Crystal	Space group	System	Functional	Remark	Result
polar orthorhombic HfO₂	Pca2₁, no. 29	substitutional Ti on the Hf site adjacent to substitutional Sc on the Hf site, charge 0, spin 1/2, about C1 symmetry, nucleus: O with 1 Ti at 2.03 Å, 1 Hf at 2.30 Å and 1 Sc at 2.38 Å, with the most spin	r2SCAN on HSE06 geometries	a lower, rearranged state exists; the electron may be partly the host's own	¹⁷O NQCC -11.8 MHz; ∫(ρ↑ − ρ↓) dV over the atom's Voronoi cell 0.748 electrons
rutile TiO₂	-	H interstitial adjacent to the H interstitial, charge 0, spin 1, about C1 symmetry, nucleus: O with 3 Ti at 1.87 to 2.03 Å, 7.12 Å from the atom with the most spin	DFT-HSE06	the sign means little, as η is near 1	¹⁷O NQCC 1.41 MHz; EFG asymmetry parameter η 0.91